According to Slack's formula on r2SCAN's elastic constants, Mg8Sc15AlO32 (R-3m) has a κL (Slack, 300 K) of 5.0 W/m-K.